{"compound": "FeIrGa", "space_group": "P-62m, no. 189", "method": "r2SCAN", "ΔH_f [eV atom⁻¹]": -0.28}
{"compound": "Cr₂Rh₉Pt", "space_group": "P-1, no. 2", "method": "r2SCAN", "ΔH_f [eV atom⁻¹]": -0.10}
{"compound": "Zr₂Rh", "space_group": "Pnma, no. 62", "method": "r2SCAN", "ΔH_f [eV atom⁻¹]": -0.59}
{"compound": "Sn₂TaS₂", "space_group": "P6₃/mmc, no. 194", "method": "r2SCAN+rVV10", "ΔH_f [eV atom⁻¹]": -0.67}
{"compound": "La2Pd4AgZn3", "space_group": "P-4m2", "method": "r2SCAN", "ΔH_f [eV atom⁻¹]": -0.62}
{"compound": "Pu₂N₂Te", "space_group": "I4/mmm, no. 139", "method": "r2SCAN", "ΔH_f [eV atom⁻¹]": -1.55}
{"compound": "ZrFeAs", "space_group": "Pnma, no. 62", "method": "r2SCAN", "ΔH_f [eV atom⁻¹]": -0.77}
{"compound": "Ho₄Rh₇Ge₆", "space_group": "Im-3m, no. 229", "method": "r2SCAN", "ΔH_f [eV atom⁻¹]": -1.03}
{"compound": "MnZr₂TiS₆", "space_group": "R3, no. 146", "method": "r2SCAN", "ΔH_f [eV atom⁻¹]": -1.56}
{"compound": "La₂Au₂Sn", "space_group": "Immm, no. 71", "method": "r2SCAN", "ΔH_f [eV atom⁻¹]": -0.88}
{"compound": "ThCrB₄", "space_group": "Pbam, no. 55", "method": "r2SCAN", "ΔH_f [eV atom⁻¹]": -0.57}
{"compound": "Pa₂TeO₈", "space_group": "C2/m, no. 12", "method": "r2SCAN", "ΔH_f [eV atom⁻¹]": -2.83}